Simulation summary

1. YbAuGe [P6₃/mmc, no. 194]: r2SCAN energy of formation -0.79 eV/atom
2. K₃AgO₂ [R3̄c, no. 167]: r2SCAN electronic permittivity by r2SCAN 3.15
3. Li₃NiMn₂F₁₂ [I4₁md, no. 109]: r²SCAN+U (remark: the magnetic order is undecided) lead of parallel spins over the best other order -8 meV per magnetic atom
4. WRe2Al [Fm-3m]: r2SCAN density 16.41 g/cm³, energy above competing phases 46 meV/atom, cohesive energy 6.84 eV/atom, states at Fermi level 0.46 per eV per atom
5. Sc₂NiGe₂ [P4/mbm, no. 127]: a learned potential, on a structure that the potential relaxed and DFT didn't volume by a learned potential, on a structure that it relaxed and DFT didn't 16.71 Å³ per atom, formation energy by a learned potential, on a structure that it relaxed and DFT didn't -0.771 eV per atom, energy above rivals by a learned potential, on a structure that it relaxed and DFT didn't 83 meV per atom
6. Co₃PdPtCu [C2, no. 5]: r2SCAN largest atomic moment 2.11 μB, magnetisation 1.00 T, size of the spin polarisation at Fermi level 59 %, lead of parallel spins over the best other order 93.6 meV per magnetic atom
7. CH₂Cl₂·H₂O [P2₁, no. 4]: r²SCAN+D4 volume 14.1 Å³/atom
8. LiNiCrF₆ [P4₂nm, no. 102]: PBE energy of formation -2.42 eV/atom
9. LiNiVO4 [Imma]: PBE calculated band gap 1.28 eV
10. Rb2S [Pnma]: an optimally tuned hybrid (PBE-based, with a spin-orbit correction) calculated excess of the least direct gap over the band gap, by the optimally tuned hybrid 0.00 eV
11. NiPoF₆ [R3̄, no. 148]: HSE06 narrowing of the HSE06 gap on aligning the spins 0.50 eV, HSE06 gap with parallel spins 5.08 eV
12. Li2CoMn3O8 [R-3m]: r²SCAN+U net moment 0.43 μB/atom